Computed values

crystal, space group, case, theory, remark, largest spin moment on one atom [μB]
La₂FeAlO₆, "R3̄, rhombohedral", "(112̄0)-oriented surface, 5.5 Å slab", PBE, not the ground state, 3.523